Calculated properties

Formula  System  Method  Remark  Result
gaseous Hf(SiMe3)Cl3  name: trichloro(trimethylsilyl)hafnium  G0W0@ωB97X-D3(BJ)//ωB97X-D3(BJ)  not checked against measurements  binding energy of occupied level 13, counted from the highest, with levels of like energy grouped 24.8 eV
gaseous RhS2  name: rhodium disulfide  G0W0@ωB97X-D3(BJ)//ωB97X-D3(BJ)  not checked against measurements; a ground state's spin is unsure; a species has a lower, rearranged form  binding energy of occupied level 13, counted from the highest, with levels of like energy grouped 12.5 eV; binding energy of occupied level 14, counted from the highest, with levels of like energy grouped 13.1 eV; binding energy of occupied level 15, counted from the highest, with levels of like energy grouped 13.4 eV; binding energy of occupied level 16, counted from the highest, with levels of like energy grouped 20.5 eV; binding energy of occupied level 17, counted from the highest, with levels of like energy grouped 20.8 eV; binding energy of occupied level 18, counted from the highest, with levels of like energy grouped 21.6 eV
gaseous GeCl2(NEtMe)  name: dichloro(ethylmethylamido)germanium  G0W0@ωB97X-D3(BJ)//ωB97X-D3(BJ)  not checked against measurements  binding energy of occupied level 13, counted from the highest, with levels of like energy grouped 13.6 eV; binding energy of occupied level 14, counted from the highest, with levels of like energy grouped 14.4 eV; binding energy of occupied level 15, counted from the highest, with levels of like energy grouped 15.5 eV; binding energy of occupied level 16, counted from the highest, with levels of like energy grouped 15.9 eV; binding energy of occupied level 17, counted from the highest, with levels of like energy grouped 16.3 eV; binding energy of occupied level 18, counted from the highest, with levels of like energy grouped 17.8 eV
gaseous SiCl(OMe)3  name: chlorotrimethoxysilane  G0W0@ωB97X-D3(BJ)//ωB97X-D3(BJ)  not checked against measurements  binding energy of occupied level 13, counted from the highest, with levels of like energy grouped 22.7 eV; binding energy of occupied level 14, counted from the highest, with levels of like energy grouped 23.2 eV; binding energy of occupied level 15, counted from the highest, with levels of like energy grouped 25.2 eV; binding energy of occupied level 16, counted from the highest, with levels of like energy grouped 31.4 eV; binding energy of occupied level 17, counted from the highest, with levels of like energy grouped 32.2 eV
gaseous PtMe(cod)  name: (1,5-cyclooctadiene)(methyl)platinum  G0W0@ωB97X-D3(BJ)//ωB97X-D3(BJ)  not checked against measurements  binding energy of occupied level 13, counted from the highest, with levels of like energy grouped 12.8 eV; binding energy of occupied level 14, counted from the highest, with levels of like energy grouped 12.9 eV; binding energy of occupied level 15, counted from the highest, with levels of like energy grouped 13.3 eV; binding energy of occupied level 16, counted from the highest, with levels of like energy grouped 14.4 eV; binding energy of occupied level 17, counted from the highest, with levels of like energy grouped 14.7 eV; binding energy of occupied level 18, counted from the highest, with levels of like energy grouped 15.1 eV
gaseous Ru(acac)  name: (acetylacetonato)ruthenium  G0W0@ωB97X-D3(BJ)//ωB97X-D3(BJ)  not checked against measurements; a ground state's spin is unsure  binding energy of occupied level 13, counted from the highest, with levels of like energy grouped 14.4 eV; binding energy of occupied level 14, counted from the highest, with levels of like energy grouped 14.9 eV; binding energy of occupied level 15, counted from the highest, with levels of like energy grouped 15.9 eV; binding energy of occupied level 16, counted from the highest, with levels of like energy grouped 16.4 eV; binding energy of occupied level 17, counted from the highest, with levels of like energy grouped 17.5 eV; binding energy of occupied level 18, counted from the highest, with levels of like energy grouped 19.1 eV
gaseous Si(nBu)Cl2  name: butyldichlorosilicon  G0W0@ωB97X-D3(BJ)//ωB97X-D3(BJ)  not checked against measurements  binding energy of occupied level 13, counted from the highest, with levels of like energy grouped 15.2 eV; binding energy of occupied level 14, counted from the highest, with levels of like energy grouped 16.2 eV; binding energy of occupied level 15, counted from the highest, with levels of like energy grouped 16.8 eV; binding energy of occupied level 16, counted from the highest, with levels of like energy grouped 17.1 eV; binding energy of occupied level 17, counted from the highest, with levels of like energy grouped 19.7 eV; binding energy of occupied level 18, counted from the highest, with levels of like energy grouped 21.2 eV
gaseous WOF4(AsH3)  name: (arsine)tetrafluorooxotungsten  G0W0@ωB97X-D3(BJ)//ωB97X-D3(BJ)  not checked against measurements  binding energy of occupied level 13, counted from the highest, with levels of like energy grouped 22.0 eV; binding energy of occupied level 14, counted from the highest, with levels of like energy grouped 29.4 eV; binding energy of occupied level 15, counted from the highest, with levels of like energy grouped 36.5 eV; binding energy of occupied level 16, counted from the highest, with levels of like energy grouped 37.1 eV
gaseous GeHF2  name: difluorogermyl radical  G0W0@ωB97X-D3(BJ)//ωB97X-D3(BJ)  not checked against measurements  binding energy of occupied level 13, counted from the highest, with levels of like energy grouped 36.8 eV
gaseous SiMe2(NMe2)2  name: bis(dimethylamino)dimethylsilane  G0W0@ωB97X-D3(BJ)//ωB97X-D3(BJ)  not checked against measurements  binding energy of occupied level 13, counted from the highest, with levels of like energy grouped 20.1 eV; binding energy of occupied level 14, counted from the highest, with levels of like energy grouped 20.5 eV; binding energy of occupied level 15, counted from the highest, with levels of like energy grouped 21.9 eV; binding energy of occupied level 16, counted from the highest, with levels of like energy grouped 22.7 eV; binding energy of occupied level 17, counted from the highest, with levels of like energy grouped 27.4 eV
gaseous Os(OH)3  name: trihydroxoosmium  G0W0@ωB97X-D3(BJ)//ωB97X-D3(BJ)  not checked against measurements  binding energy of occupied level 13, counted from the highest, with levels of like energy grouped 29.9 eV; binding energy of occupied level 14, counted from the highest, with levels of like energy grouped 31.2 eV
gaseous Ru(CO)3(N2)  name: tricarbonyl(dinitrogen)ruthenium  G0W0@ωB97X-D3(BJ)//ωB97X-D3(BJ)  not checked against measurements  binding energy of occupied level 13, counted from the highest, with levels of like energy grouped 34.6 eV; binding energy of occupied level 14, counted from the highest, with levels of like energy grouped 35.5 eV